Calculated properties

Within DFT-r2SCAN, tetragonal MgIn2Sn2 (space group P4/mbm, #127) is found to have a maximum ρλ over the transport axes of 14.9 ×10⁻¹⁶ Ω m².

Within r2SCAN+rVV10, trigonal CsGaSbH (space group P3m1, #156) is found to have a calculated bandgap energy of 1.01 eV.

Within r2SCAN+rVV10, monoclinic C9H7BrN2O4 (space group P21, #4) is found to have a bulk-to-shear modulus ratio of 2.62, a longitudinal wave speed cL of 3.15 km s⁻¹, a transverse sound velocity of 1.58 km s⁻¹, an average speed of sound of 1.78 km s⁻¹, a T_Debye of 241 K and a minimum lattice thermal conductivity of 0.73 W/m-K.

tetragonal Rh2GaAl (space group P4/mmm, #123) was studied in DFT-r2SCAN, where its orbital-resolved DOS at EF for Rh 4d (eV⁻¹ per Rh atom) equals 0.35, its orbital-resolved DOS at EF for Ga 4s (eV⁻¹ per Ga atom) equals 0.007, its orbital-resolved DOS at EF for Ga 4p (eV⁻¹ per Ga atom) equals 0.15 and its orbital-resolved DOS at EF for Al 3p (eV⁻¹ per Al atom) equals 0.14.

monoclinic Ni4AlSi (space group C2/m, #12) was studied in DFT-r2SCAN, where its orbital-resolved DOS at EF for Ni 3d (eV⁻¹ per Ni atom) equals 0.59, its orbital-resolved DOS at EF for Al 3p (eV⁻¹ per Al atom) equals 0.24 and its orbital-resolved DOS at EF for Si 3p (eV⁻¹ per Si atom) equals 0.26.

Within r2SCAN+rVV10, monoclinic In5ICl4 (space group C2/m, #12) is found to have a ΔHf of -0.85 eV/atom.

monoclinic Nb3Se5Cl7 (space group P21/m, #11) was studied in r2SCAN+rVV10, where its ΔHf equals -1.24 eV/atom.

Within r2SCAN+U, trigonal BaInNpBr6 (space group P-31c, #163) is found to have a total magnetic moment per atom of 0.44 Bohr magnetons per atom.